crystal; space group; method; result
Pb2AgIBr4; C2/m; r²SCAN shifted to the HSE06 gap with spin–orbit coupling; "n (λ = 589 nm, E at 25° to c) 2.58; index of refraction along b at a wavelength of 589 nm 2.91; 589 nm refractive index along an indicatrix axis inclined at 48° to a 2.92"
PtHgCuO4; Imma; r²SCAN shifted to the HSE06 gap; "n (E ∥ a, λ = 589 nm) 2.90; index of refraction along b at a wavelength of 589 nm 3.03; refractive index along the c axis at 589 nm 2.85"
C8H9N3S; P21; r²SCAN+rVV10 shifted to the HSE06 gap; "589 nm refractive index along an indicatrix axis inclined at 15° to a 1.67; index of refraction along b at a wavelength of 589 nm 1.97; n (λ = 589 nm, E at 17° to c) 2.20"
GaZr2P3O12; R-3c; r²SCAN shifted to the HSE06 gap; "refractive index perpendicular to the c axis at 589 nm 1.76; refractive index along the c axis at 589 nm 1.80"
IrBaRb2O5; Immm; r²SCAN shifted to the HSE06 gap; "n (E ∥ a, λ = 589 nm) 3.30; index of refraction along b at a wavelength of 589 nm 2.70; refractive index along the c axis at 589 nm 2.37"
AgYTeSe; P21; r²SCAN+rVV10 shifted to the HSE06 gap; "n (λ = 589 nm, E at 14° to c) 3.47; 589 nm refractive index along an indicatrix axis inclined at 13° to a 3.49; index of refraction along b at a wavelength of 589 nm 3.49"
C18H48GeSi3Sn; R3; r²SCAN+rVV10 shifted to the HSE06 gap; "refractive index perpendicular to the c axis at 589 nm 1.70; refractive index along the c axis at 589 nm 1.72"
Ta2Sn2Pb4O13; Imm2; r²SCAN shifted to the HSE06 gap; "n (E ∥ a, λ = 589 nm) 2.39; index of refraction along b at a wavelength of 589 nm 2.35; refractive index along the c axis at 589 nm 2.36"